Computed values

Calculations on tetragonal NaBiZr2O6 (P4mm) with MACE-MPA-0 (machine-learned potential) yield a formation energy per atom of -2.7 eV per atom.
With PET-OMAD-S (machine-learned potential), we obtain for Sb4Ga3P5As2 (R3m) a formation energy per atom of 0.1 eV per atom.
With PET-MAD-S 1.6 (machine-learned potential), we obtain for PTaC2 (P3m1) (remark: doubtful: it relaxed to a cell whose proportions differ from the given one's by over 8%) a formation energy per atom of 0.4 eV per atom.
Calculations on orthorhombic HfZr2TiO8 (Pmm2) with MACE-MPA-0 (machine-learned potential) yield a formation energy per atom of -3.4 eV per atom.
Calculations on tetragonal In2PSb (P-4m2) with DFT (PBE) yield a formation energy per atom of -0.2 eV per atom.
With MACE-MPA-0+D3(BJ) (machine-learned potential), we obtain for orthorhombic Sn2CO6 (C222) (remark: doubtful: it relaxed to a cell whose proportions differ from the given one's by over 8%) a formation energy per atom of -1.3 eV per atom.
Calculations on tetragonal Sc2AsPO8 (I-4m2) with optB88-vdW (remark: doubtful: it includes the strain energy of another functional's geometry) yield a formation energy per atom of -2.7 eV per atom.
With PBE+D3(BJ), we obtain for Re2S3Se (P3m1) a formation energy per atom of -0.3 eV per atom.
Calculations on tetragonal Cs2SnGeBr6 (P4/mmm) with DFT (PBE) yield a formation energy per atom of -1.3 eV per atom.
With r2SCAN meta-GGA, we obtain for monoclinic TiVO4 (P2_1/m) (remark: doubtful: it includes the strain energy of another functional's geometry) a formation energy per atom of -2.9 eV per atom.
Calculations on hexagonal B4N3P (P-6m2) with RPBE+D3 yield a formation energy per atom of -0.2 eV per atom.
With DFT (PBE), we obtain for trigonal TaSi5C6 (P3m1) a formation energy per atom of -0.1 eV per atom.
Calculations on Pb2ZrNbO6 (I4mm) with LAK yield a formation energy per atom of -2.5 eV per atom.
Calculations on orthorhombic ZrTi3O8 (Immm) with r2SCAN meta-GGA yield a formation energy per atom of -3.4 eV per atom.
With DFT (PBEsol), we obtain for Sn2HgSeTe2 (P3m1) a formation energy per atom of -0.2 eV per atom.
With DFT (PBE), we obtain for monoclinic AuTaO4 (P2/c) a formation energy per atom of -1.5 eV per atom.